At the r2SCAN+rVV10 level, (001)-oriented polar orthorhombic Hf$_{0.5}$Zr$_{0.5}$O$_2$ (space group Pca2_1) between short-circuited (110)-oriented tungsten electrodes (film 8 cation planes thick, ordered alloying, bcc W at the film's in-plane lattice constant, sharp monodomain, cubic fluorite reference for P, Pt monolayer substituting the top electrode's film-side first plane, polarization pointing from the top interface toward the bottom) (remark: the same calculation in HSE06 missed its lab check; an electrode reconstructed) shows an electron barrier (interface that the polarization points away from) of 2.26 eV, an electron barrier (interface that the polarization points toward) of 2.07 eV, a hole barrier (interface that the polarization points away from) of 2.33 eV and a hole barrier (interface that the polarization points toward) of 2.52 eV. According to G0W0@ωB97X-D3(BJ)//ωB97X-D3(BJ), gaseous MoCl5(AsH3) (name: (arsine)pentachloromolybdenum) (remark: not checked against measurements) has a binding energy of occupied level 1 (counted from the highest, with levels of like energy grouped) of 9.1 eV, a binding energy of occupied level 2 (counted from the highest, with levels of like energy grouped) of 10.3 eV, a binding energy of occupied level 3 (counted from the highest, with levels of like energy grouped) of 10.4 eV, a binding energy of occupied level 4 (counted from the highest, with levels of like energy grouped) of 10.7 eV, a binding energy of occupied level 5 (counted from the highest, with levels of like energy grouped) of 11.2 eV and a binding energy of occupied level 6 (counted from the highest, with levels of like energy grouped) of 11.4 eV. At the LAK on r2SCAN geometries level, the nearest metal to an H on metal at an O vacancy holding two H (charge 0) in amorphous phase of In-Ga-Zn-O with 5:1:6 cation stoichiometry (remark: such values missed their lab check, which had only other elements; a learned potential made the glass; most sites include a lasting rearrangement of the glass) shows a size of the quadrupole coupling C_Q of ¹¹⁵In (mean over 4 sites where that is In) of 206 MHz, a size of the quadrupole coupling C_Q of ¹¹⁵In (lowest of 4 sites where that is In) of 143 MHz, a size of the quadrupole coupling C_Q of ¹¹⁵In (highest of 4 sites where that is In) of 334 MHz and a scatter (1σ) of the size of the quadrupole coupling C_Q of ¹¹⁵In (over 4 sites where that is In) of 87 MHz. At the r2SCAN+rVV10 level, a surface Ir atom (bonded to 9 Ir, and to Ni of the adsorbate; level with the adsorbate-free surface's top heavy atom) beside the adsorbed product of the step Ni(CO)4 → Ni(CO)3* + CO* on bare Ir(111) (coverage 0.98 per nm²) (remark: the product may have lower forms) shows a shortest bond length Ir-Ir of 2.66 Å, a longest bond length Ir-Ir of 2.79 Å and a bond length Ir-Ni (to the adsorbate) of 2.48 Å. According to HSE06 on r2SCAN+rVV10 geometries, 2H-MoSe$_2$ (space group P63/mmc) with Hf replacing 4.17% of the Mo atoms (6.7×10²⁰ cm⁻³) (layered bulk, neutral dopants in a periodic supercell, undoped r2SCAN+rVV10 lattice parameters, without SOC) (remark: not checked against measurements; its carriers are neither clearly free nor bound; the valence band edge is ill-defined) has a shift on doping of the lowest level into which the valence band edge splits of -0.513 eV, a spectral weight of the lowest level into which the valence band edge splits of 17 %, a shift on doping of the second-lowest level into which the valence band edge splits of 0.213 eV and a spectral weight of the second-lowest level into which the valence band edge splits of 80 %. At the HISS level, N_2O≡Si dangling bond near the Si(001)/Si$_4$O$_5$N$_2$ interface (1.9 Å into the amorphous Si4O5N2 from interface 1, total charge 0, reaction: Si-Cl + H2O → Si-OH + HCl) (remark: one path at one site in one model; more than one step, with one saddle converged; not checked against measurements) shows an energy of the transition state relative to the neutral passivated site alone and H2O in the gas of 1.63 eV. At the optB86b-vdW level, monolayer GaSe-type AlSe on a polar monolayer of CuInP2Se6 (√3×√3 on 1×1 cells, rotated by 30°, the polar layer strained to fit, as the polar layer's dipole switches from away from GaSe-type AlSe to toward it) (remark: not checked against measurements; sensitive to the choice of valence shells) shows a change in energy of -0.81 meV/Å². According to RPBE//rev-vdW-DF2, the dissociation of adsorbed Si$_3$H$_8$ into adsorbed SiH$_3$SiH$_2$SiH$_2$ and H on CH$_2$CHCH$_2$-precovered Co/Si-terminated CoSi(100) (3.4 CH$_2$CHCH$_2$/nm²) (surface cell area 1.17 nm²) (remark: the layer rearranges into a higher form than its reference, and a lower one may exist; the top lies below the separated reactants or products) has a reverse activation barrier from the separately adsorbed products of -0.04 eV and an energy of the transition state relative to the gas-phase reactant of 0.42 eV. According to RPBE//rev-vdW-DF2, Si(CH$_3$)(OC(CH$_3$)(CHC(CH$_3$)(O)))(ads) on Pt(111) (remark: the same calculation in rev-vdW-DF2 missed its lab check) has a formation energy (against CH4(g), SiH4(g), H2O(g) and H2(g)) of 5.07 eV. At the DFT (r2SCAN) level, an O atom (bonded to 2 Ga and 1 Zn; 3.98 Å from the defect) at an O vacancy holding one H (charge -1; as H on metal; the missing O was bonded to 2 In and 2 Zn; nearest metals Zn at 1.8 Å, Zn at 2.0 Å, In at 2.1 Å, In at 2.6 Å and Zn at 3.8 Å) in amorphous InGaZnO4 (remark: such values missed their lab check; a learned potential made the glass; it may ionize in a larger cell; metals trap two of the electrons, and in HSE06 such forms are almost never as stable as charge +1) shows a quadrupole coupling C_Q of ¹⁷O of 5.36 MHz and a field-gradient asymmetry η of 0.61. At the optB88-vdW//rev-vdW-DF2 level, the reaction WOCl$_4$* → WCl$_4$* + O* on Si-terminated tetragonal WSi$_2$(112) precovered with 3.2 N(CH$_3$)$_2$ per nm² (surface cell area 1.24 nm²) (remark: the same calculation in rev-vdW-DF2 missed its lab check on clean surfaces' barriers; the barrier may be far too high, as the path may not begin at the reactant's lowest pose; the surface itself rearranges; the path may rise further; any barrier to entering the layer is left out; only an estimate, as no saddle converged) shows an energy of the transition state relative to the gas-phase reactant of -0.96 eV. At the RPBE//rev-vdW-DF2 level, Cu(dmap)2 adsorbed on Al-terminated θ-CuAl2(001) precovered with 1.1 dmap per nm² (1.83 nm² cell, dmap: 1-dimethylamino-2-propoxide) (remark: the same calculation in rev-vdW-DF2 missed its lab check on clean surfaces; the surface itself rearranges; a bond is so stretched that an adsorbate may be little more than its pieces; the clean surface was searched harder than the layer; it binds differently on the clean surface) shows a change in adsorption energy from the clean surface (positive if weaker) of 0.92 eV. At the level of a mean-field microkinetic model on rev-vdW-DF2 (worse than guessing on published processes), thermal ALD of NiSi on Ni/Si-terminated NiSi(010) (axes b < a < c) from Ni(EtCp)2, then SiH3N(CH3)2 (doses: 10 Pa for 2 s then 100 Pa for 10 s, with 5 s purges) (remark: this model missed its lab check; growth from the precursor alone may be false; the model has no sink for the precursor's carbon, so any that stays limits growth; no growth of NiSi, with solid C favoured; that may be false, as this functional puts deposition too far uphill) shows a net Ni growth per cycle (300 °C) of 0.00 atoms/nm² and a net Si growth per cycle (300 °C) of 0.00 atoms/nm². According to DFT (r2SCAN), diffusion of the Cd$_{\mathrm{Ca}}$-Va$_{\mathrm{Ca}}$ complex in alpha-calcium fluoride (path: the lowest for long-range travel, charge -2) (remark: not checked against measurements) has a migration barrier of 2.15 eV. At the optB86b-vdW on r2SCAN geometries level, Ca dissolved in Ru$_2$Al$_3$ [I4/mmm] (element-rich limits at μ$_i$ = μ$_i$(pure element) or where a vacancy formation energy reaches zero, other compounds neglected) (remark: the same calculation in r2SCAN missed its lab check) shows an equilibrium activation energy of diffusion by Ru vacancies, from its most stable site (Ru-rich) of 6.37 eV and an equilibrium activation energy of diffusion by Ru vacancies, from its most stable site (Al-rich) of 2.94 eV. According to DFT (r2SCAN), the N-C pair (NGe–CGe) in germanium (total spin moment of 0 μB in the -1 charge state and 1 μB in the -2 charge state, with a metastable structure in the -1 charge state) (remark: it has rearranged away from the named sites; one charge is never the lowest (negative U); depends on the cell's size; other motions may carry the capture; such barriers missed their lab check, and real ones can be far lower) has a Marcus capture barrier (hole capture at charge -2) of 0.50 eV.